Simulation summary

SnGe4STe4 (space group R3m), (11-20) surface, 8.4 Å film; WC; E_vac − E_CBM 4.02 eV
zincblende aluminum arsenide (space group F-43m), Hg_Al, 1 in 27; r2SCAN+D3(BJ) (remark: doubtful); total spin magnetic moment of the cell 0.250 Bohr magnetons; max. atomic spin moment ms 0.019 Bohr magnetons